First-principles data

HSE06 hybrid DFT gives the P-vacancy pair (P_Si–V_O) in low quartz (SiO2) (charge 0, spin 1/2, about C1 symmetry, nucleus: O with 2 Si at 1.61 to 1.64 Å, 1.64 Å from the atom with the most spin, the lower in isotropic coupling's size of 2 such) an isotropic ¹⁷O hyperfine coupling a of -39.0 MHz, an axial ¹⁷O hyperfine coupling b (A∥ = a + 2b) of -2.68 MHz, a quadrupole coupling eQVzz/h of ¹⁷O of -5.57 MHz, a field-gradient asymmetry η of 0.12, a net spin on the atom (in its Voronoi cell) of 0.018 electrons and a net s spin on the atom (in its PAW sphere) of 0.004 electrons.

HSE06 hybrid DFT gives the Si-vacancy pair (Si_Al–V_O) in sapphire (Al2O3) (charge -2, spin 1/2, about C1 symmetry, nucleus: O with 4 Al at 1.85 to 1.97 Å, 2.96 Å from the atom with the most spin) an isotropic ¹⁷O hyperfine coupling a of -33.4 MHz, an axial ¹⁷O hyperfine coupling b (A∥ = a + 2b) of -3.13 MHz, a quadrupole coupling eQVzz/h of ¹⁷O of 1.89 MHz, a field-gradient asymmetry η of 0.55, a net spin on the atom (in its Voronoi cell) of 0.033 electrons and a net s spin on the atom (in its PAW sphere) of 0.004 electrons.

DD-PBE0 on HSE06 geometries gives a Sc substitutional on In (Sc_In) in bixbyite In2O3 (charge +1, spin 1/2, on the In site with 6 O at a mean 2.19 Å, about C1 symmetry, nucleus: O with 1 Sc at 2.19 Å and 3 In at 2.21 to 2.52 Å, with the most spin) an isotropic ¹⁷O hyperfine coupling a of -39.2 MHz, an axial ¹⁷O hyperfine coupling b (A∥ = a + 2b) of -110 MHz, a quadrupole coupling eQVzz/h of ¹⁷O of -12.6 MHz and a net spin on the atom (in its Voronoi cell) of 0.725 electrons.

HSE06 hybrid DFT predicts that an As substitutional on O (As_O) in B4 ZnO (charge 0, spin 1/2, about Cs symmetry, nucleus: O with 4 Zn at 1.96 to 1.98 Å, 3.32 Å from the atom with the most spin, mean of 2 alike) has an isotropic ¹⁷O hyperfine coupling a of -12.9 MHz, an axial ¹⁷O hyperfine coupling b (A∥ = a + 2b) of -4.72 MHz, a quadrupole coupling eQVzz/h of ¹⁷O of -0.96 MHz, a field-gradient asymmetry η of 0.67, a net spin on the atom (in its Voronoi cell) of 0.029 electrons and a net s spin on the atom (in its PAW sphere) of 0.002 electrons.